When CoNi7 (Fm-3m) (-1.5% biaxial strain in the (001) plane) is calculated with DFT-r2SCAN, the magnetization M is 0.86 μB/atom. When Fe₂CoNiGe₈ (iron cobalt nickel germanide) (Immm, orthorhombic) (+1.6% biaxial strain parallel to (010)) is calculated with DFT (LDA), the magnetization M is 0.09 μB/atom. We ran rev-vdW-DF2 on TaCuTe₅ (tantalum copper telluride) (Cmcm, orthorhombic) (remark: doubtful) and found that its electronic DOS in a window of about ±0.4 eV centered on the Fermi energy is 0.416 states/eV per atom. We ran MACE-MPA-0 (machine-learned potential) on intermetallic In₂Ga₅Bi₇ (R3m, rhombohedral) (remark: without LO-TO splitting) and found that its highest optical phonon frequency at Γ is 165 1/cm. We ran DFT-PBEsol on intermetallic TaMnPtRh (I-4m2, tetragonal) and found that its density is 15.43 g/cc, its mean NN distance is 2.725 angstrom, its lattice parameter a is 3.869 angstrom, its c is 7.676 angstrom and its mean distance d_avg of the 12 nearest atoms from the Pt site is 2.729 angstrom. When YInF₆ (yttrium indium fluoride) (R-3, rhombohedral) is calculated with DFT-r2SCAN (remark: doubtful), the hole effective mass (harmonic mean over directions) is 7.795 mₑ. We ran GW (G0W0@HSE06) on C₁₅H₂₆O₃S (P1, triclinic) (under an applied pressure of 0.5 GPa) and found that its calculated bandgap is 7.42 eV. When CaPdAs (calcium palladium arsenide) (P-6m2, hexagonal) is calculated with DFT-PBEsol, the ΔHf is -0.96 eV per atom. When a 2D form of ordered TiSe₀.₇₅Te₁.₂₅ (using the Zr₄Se₃Te₅ cell parameters) is calculated with DFT (LDA) (remark: doubtful), the WF is 5.26 eV. When ordered Mo₀.₅W₀.₅Si₂ (P4/nmm, tetragonal) (+1% biaxial strain parallel to (001)) is calculated with SevenNet-l3i5 (machine-learned potential), the volume per atom is 13.9 Å³/atom. We ran DFT-HSE06 on Cu2HgSiSeTe3 (Cc) (remark: doubtful: it includes the strain energy of another functional's geometry) and found that its total energy with respect to the Cm configuration with 67% unlike-atom pairs is 113.6 meV atom⁻¹. We ran PBEsol+SOC on ZrVS₂Se₂ (C2/m, monoclinic) and found that its electronic DOS in a window of about ±0.2 eV centered on the Fermi energy is 0.622 states/eV per atom, its maximum atom-resolved spin moment is 1.100 Bohr magnetons and its largest orbital moment magnitude on any atom is 0.026 Bohr magnetons. When intermetallic Cu₃In₂Bi (Amm2, orthorhombic) (under an applied pressure of 2.5 GPa) is calculated with PBEsol+D3(BJ), the electronic DOS in a window of about ±0.2 eV centered on the Fermi energy is 0.328 states/eV per atom. When CsKAu2Cl8 (C2) is calculated with DFT-PBEsol, the calculated smallest valence-to-conduction band gap at the same k-point is 2.025 eV. When Y₃GaO₆ (yttrium gallium oxide) (Cmc2₁, orthorhombic) (+1.6% [100] uniaxial strain) is calculated with DFT-PBEsol, the volume per atom is 13.1 Å³/atom. We ran DFT-r2SCAN on In₆WO₁₂ (indium tungsten oxide) (R-3, rhombohedral) (+2.4% biaxial strain parallel to (10-10)) and found that its average electron effective mass is 0.26 mₑ.